Within HSE06 on r²SCAN geometries, an O atom (bonded to 2 In, 1 Ga and 1 Zn; 2.80 Å from the defect) at an O vacancy holding one H (charge +1; as H on metal; the missing O was bonded to 1 In, 2 Ga and 1 Zn; nearest metals Ga at 1.8 Å, Zn at 2.1 Å, In at 2.3 Å, Ga at 2.3 Å and Ga at 3.4 Å) in InGaZnO₄ in the amorphous phase (remark: such values missed their lab check; a learned potential made the glass) is found to have an electric quadrupole coupling constant C_Q of the O-17 nucleus of -2.24 MHz.
Within PBEsol (partly with r²SCAN force constants) + T-matrix and Boltzmann transport, selenium replacing arsenic in zincblende AlAs (charge +1, no free-carrier scattering, 1e20 defects/cm³) (remark: the same calculation in r2SCAN missed its lab check on dopants that give free carriers; the change in the bonds probably reaches beyond the atoms calculated) is found to have a mean phonon-defect scattering rate τ⁻¹ at 0.5 THz from the mass perturbation V_M alone of 5.8e-05 ns⁻¹, a mean phonon-defect scattering rate τ⁻¹ at 1 THz from the mass perturbation V_M alone of 0.0011 ns⁻¹, a mean phonon-defect scattering rate τ⁻¹ at 1.5 THz from the mass perturbation V_M alone of 0.0077 ns⁻¹, a mean phonon-defect scattering rate τ⁻¹ at 2 THz from the mass perturbation V_M alone of 0.050 ns⁻¹, a mean phonon-defect scattering rate τ⁻¹ at 3 THz from the mass perturbation V_M alone of 0.27 ns⁻¹ and a mean phonon-defect scattering rate τ⁻¹ at 4 THz from the mass perturbation V_M alone of 0.27 ns⁻¹.
the reaction Al(N(CH3)2)3F* → Al(N(CH3)2)2F* + N(CH3)2* on Al-terminated Al3Ti(110) was studied in optB88-vdW//rev-vdW-DF2 (remark: the same calculation in rev-vdW-DF2 missed its lab check), where its activation barrier relative to the adsorbed reactant equals 0.51 eV.
tetragonal (P42/nmc) HfO2 with Sn on 6.25% of the cation sites (clamped to the polar phase's (111) plane at +2% biaxial strain, in its own lowest orientation, one quasi-random Hf30Sn2O64 cell) was studied in DFT (LDA) (remark: the same calculation in r2SCAN+rVV10 missed its lab check; the tetragonal cell is distorted, and is tetragonal only on average), where its direction-averaged clamped-strain static permittivity equals 49.1, its static ε^S_33 in the film frame, fourfold axis at ~55° to the film normal equals 26.5, its minimum principal value of the static relative permittivity tensor at fixed strain equals 17.9, its median principal value of the static relative permittivity tensor, constant strain equals 33.6 and its largest principal static dielectric constant at fixed strain equals 95.9.